DFT results

We ran DFT-PBEsol on orthorhombic GaB₃As₄ (Pmm2) and found that its transverse sound velocity v_t of the polycrystalline aggregate is 4.114 km s⁻¹ and its Debye temperature from elastic constants is 539.8 K.